Simulation summary

CrFeCuGa (No. 99), at 12 GPa | DFT-PBE | average volume per atom 12.0 Å³ per atom
MnCo (No. 221), -1.5% biaxial strain in the (111) plane | DFT-PBEsol | average volume per atom 10.9 Å³ per atom